BaIn2Ga (space group Amm2) was studied in DFT-HSE06 (remark: doubtful), where its density of states within about 0.2 eV of the Fermi level equals 0.346 states/eV per atom.